Computed values

YNi2Sb2 (space group P4/nmm), (100) surface, 6.5 Å film / r2SCAN / mean distance to the closest neighbouring atom: 2.585 Å / vertical distance between the film's topmost and bottommost nuclei: 5.219 Å / minimum interatomic distance: 2.404 Å
CuInSiTe$_4$ (space group I$\bar{4}$, No. 82), Co$_{Cu}$ defect, sublattice concentration 1/5 / GAM / total magnetic moment per cell: 1.999 Bohr magnetons / largest local magnetic moment (spin contribution): 1.765 Bohr magnetons
In3GaSe2S2 (space group Pm) / rVV10 / computed HOMO-LUMO gap: 0.151 eV
V6Ni3Pt (space group Amm2) / r2SCAN / mean atomic volume: 12 A^3/atom
TaNbVW (space group F-43m), (110) surface, 4.5 Å film / PET-OMat-S (machine-learned potential) / surface formation energy: 2.4 J/m2
Cu$_2$ZnSnSeTe$_3$(0 1 0) surface (space group Cm, No. 8), 12.7 Å thick film / GAM / ionisation energy: 4.6 eV
Sn$_3$Ge$_3$S$_4$Se$_8$, nanosheet / WC / average electron effective mass: 0.36 m₀
Co$_4$PtNi$_3$ (space group Pmma, No. 51), Pt$_{Co}^{0}$ defect (site 1 of 2), 32-atom supercell / r2SCAN / near-Fermi-level density of states (DOS, window half-width ≈ 0.4 eV): 0.834 states/eV per atom / spin polarisation in the vicinity of the Fermi level: -68.04 % / total magnetic moment per cell: 39.71 Bohr magnetons / largest local magnetic moment (spin contribution): 2.060 Bohr magnetons
Ba$_7$Sr$_4$Ca, film, in (10$\bar{1}$0) orientation,, film thickness ~12 Å, plane indexed on the ordered lattice, K replacing the outermost Ba atoms / PBEsol / electron work function: 2.4 eV
BeZnMg6S8 (space group Amm2) / r2SCAN / mean atomic volume: 21 A^3/atom
Sc$_2$Cu$_2$Bi (space group P4/mbm, No. 127), N$_{i}^{0}$ defect, 30-atom cell, chemical potentials of the pure elements / SG4 (remark: doubtful: it includes the strain energy of another functional's geometry) / formation energy: -1.8 eV
Mg$_5$Zn (space group R32, No. 155), v$_{Mg}^{0}$ defect (next to 10 Mg and 2 Zn), supercell of 48 atoms, under zinc-rich conditions / HSE06 (remark: doubtful: it includes the strain energy of another functional's geometry) / formation energy: 0.8 eV
Mg$_3$S$_2$Se(1 0 0) surface (space group Immm, No. 71), 5.6 Å thick film / r2SCAN+SOC / E$_{vac}$ − E$_{CBM}$: 3.7 eV
ordered In$_{0.625}$Ga$_{0.375}$Te$_{0.5}$Se$_{0.5}$ (space group Cm, No. 8) / r2SCAN+D3(BJ) / lattice parameter along the a axis: 12.92 Å / unit-cell edge length b: 4.127 Å / c-axis lattice parameter: 17.67 Å
Y$_5$ZrSb$_6$ (space group C2/m, No. 12) / PBEsol (remark: without LO-TO splitting) / maximum zone-center phonon frequency (no LO-TO splitting): 187 cm-1
SrLaGe$_4$ (space group I$\bar{4}$m2, No. 119) / r2SCAN / near-Fermi-level density of states (DOS, window half-width ≈ 0.2 eV): 0.360 states/eV per atom
Y$_3$NiGa$_3$Si$_2$(10$\bar{1}$0) surface (space group P$\bar{6}$2m, No. 189), 5.9 Å thick film / MS-B86bl / electron work function: 3.2 eV
kotulskite (PdTe) (space group P63/mmc) / r2SCAN / lattice parameter along the a axis: 4.183 Å / c-axis lattice parameter: 5.734 Å / crystal density: 8.944 g/cc / mean distance to the closest neighbouring atom: 2.809 Å / minimum interatomic distance: 2.809 Å; vs observed: a = 4.152, c = 5.672 Å (NiAs type, 298 K), density = 9.18 g/cm³ (kotulskite, nickeline type)
CrIr$_3$(0001) surface (space group P6$_3$/mmc, No. 194), 6.4 Å thick film / PBEsol / net spin moment: 0.0 Bohr magnetons per atom
Rb2H2SeO2Cl4 (space group Cmc21), F substituting for O (3-fold site), 1 in 8 / HSE06 (remark: doubtful: it includes the strain energy of another functional's geometry) / energy of substitution: -0.1 eV
CaBiO$_2$I(1 0 0) surface (space group I4mm, No. 107), 9.9 Å thick film / LDA / surface formation energy: 0.9 J/m2
BeCu$_2$Br$_4$(1 0 0) surface (space group I$\bar{4}$2m, No. 121), 8.4 Å thick film / r2SCAN / surface formation energy: 0.2 J/m2
Pd$_3$Cu$_2$In (space group C2/m, No. 12), Cd$_{In}$ defect, sublattice concentration 1/6 / HSEsol / near-Fermi-level density of states (DOS, window half-width ≈ 0.4 eV): 0.207 states/eV per atom
D022 VPt$_3$ (space group I4/mmm, No. 139), Ni$_{Pt}$ defect (site 1 of 2), sublattice concentration 1/24 / r2SCAN (remark: doubtful) / lattice parameter along the a axis: 3.857 Å / c-axis lattice parameter: 7.845 Å / mean distance between the dopant and its 12 nearest neighbours: 2.701 Å / relative change in volume per atom: -0.907 %